{"compound": "splitting of an adsorbed NHNH molecule into 2 NH adspecies on Rh(211)", "method": "optB88-vdW//rev-vdW-DF2", "remark": "the same calculation in rev-vdW-DF2 missed its lab check", "activation energy from the adsorbed reactant [eV]": 0.77, "transition-state energy referenced to the vapour-phase reactant [eV]": -1.77}